Simulation summary

| Formula | System | Theory | Remark | Quadrupole coupling C_Q of ¹⁷O [MHz] | Field-gradient asymmetry η |
|---|---|---|---|---|---|
| glassy InGaZnO₄ | O atom (bonded to 1 In, 1 Ga and 2 Zn; 3.68 Å from the defect) at interstitial H (charge +1; as a hydroxyl; nearest metals Zn at 2.2 Å, Zn at 2.4 Å, Zn at 2.7 Å, In at 2.7 Å and In at 2.9 Å) | r2SCAN | such values missed their lab check; a learned potential made the glass | 1.20 | 0.85 |